Formula  Symmetry  System  Functional  Remark  E<sub>form</sub> [eV]
AlGaMg<sub>3</sub>N<sub>4</sub>  Cc, No. 9  Ga<sub>Al</sub><sup>0</sup>, relative to the pure elements, supercell of 36 atoms  r²SCAN+rVV10  doubtful: it includes the strain energy of another functional's geometry  2.1